First-principles data

formula, symmetry, system, theory, result
Ir3Ru2Zn (110) surface, "P4/mmm, tetragonal", 11.5 Å thick film, hybrid DFT (HSE06), calculated bandgap 0.0 eV
CrMo8, "I4/mmm, tetragonal", -, r2SCAN+rVV10, DOS near EF (about ±0.4 eV) 0.625 states/eV per atom